Computed values

compound & space group & system & theory & remark & result & observed \\
\hline
TiPtSn2S8 & P2/m & - & DFT-LDA & doubtful: the gap is so narrow that the bands may be inverted & hole effective mass mh* harmonically averaged over directions 0.795 m_0 & - \\
EuF3 & P63/m & - & N12 & - & net magnetic moment μ 1.50 μ_B/atom & - \\
Ta9Cu & Cmmm & - & HSE & - & mean density of states in a window of roughly ±0.2 eV centred on EF 0.852 states/eV per atom & - \\
Ge2SeTe & Cm & - & r²SCAN & - & average volume per atom 25.8 A^3/atom & - \\
HfSe3 & P2_1/m & (001) biaxial strain, ε = -3% & r²SCAN & - & n(193 nm) 2.051; Im(ñ) at 193 nm 2.279 & - \\
rock-salt CoO & Fm-3m & (110) biaxial strain, ε = +0.8% & PBEsol+SOC & not the ground state & mean density of states in a window of roughly ±0.2 eV centred on EF 1.935 states/eV per atom; largest atomic spin magnetic moment 2.347 μB; maximum absolute local orbital moment 0.165 μB & unstrained CoO (rock salt, Fm-3m): ordered moment 3.8 μB (for Co) \\
CuMnS2 & P63/mmc & on the lattice of CuCoS2 & vdW-DF & - & net magnetic moment μ 0.50 μ_B/atom & - \\
Pt4GeTe5 & R-3m & +2.4% biaxial strain in the (11-20) plane, other dimensions held & r²SCAN & - & computed bandgap energy 0.00 eV & - \\
Sc2Rh4ZnAl & R-3m & - & DFT-LDA & doubtful: it includes the strain energy of another functional's geometry & formation enthalpy -0.94 eV per atom & - \\
Li2MgCl4 & Cmmm & - & PET-MAD-S 1.6+D3(BJ) (machine-learned potential) & - & lowest Γ-point phonon frequency excluding acoustic modes (imaginary reported as negative) 116.8 1/cm & - \\
Ba2IrO4 & I4/mmm & (001)-plane biaxial strain: +2%, cell clamped out of plane & GGA-PBEsol & - & mean density of states in a window of roughly ±0.2 eV centred on EF 0.583 states/eV per atom; strain-induced change in total energy 11.52 meV atom⁻¹; average in-plane stress (σxx + σyy)/2 (tensile > 0) 6.121 GPa & - \\
Lu4ZrAg5 & P4/mmm & - & vdW-DF-cx & doubtful: it includes the strain energy of another functional's geometry & formation enthalpy -0.24 eV per atom & - \\
Heusler Co2MnGa & Fm-3m & - & GGA-PBEsol & - & mean density of states in a window of roughly ±0.4 eV centred on EF 0.705 states/eV per atom; spin polarization near the Fermi level 59.06 %; largest atomic spin magnetic moment 2.652 μB & ordered moment 3 μB (L21, for Mn) \\
BaTiO3 & Amm2 & +3% [010]/[100] shear strain & mTASK & - & electron effective mass m* 0.88 m_0 & unstrained BaTiO3 (phase not stated): electron mass 10 m_e (smallest effective mass, slightly oxygen-deficient) \\
cubic TiS2 & Fd-3m & +2.25% shear strain between [001] and [110] & r²SCAN & - & strain-induced change in total energy 1.256 meV atom⁻¹; shear stress 0.951 GPa & - \\
Co6NiGe2Si2 & P3m1 & - & SevenNet-l3i5 (machine-learned potential) & - & second-order elastic constant C44 44.25 GPa; ν_VRH 0.396; polycrystalline longitudinal sound velocity 5.324 km/s; S-wave velocity of the polycrystalline material 2.212 km/s; Debye temperature ΘD from the average sound velocity 326.7 K & - \\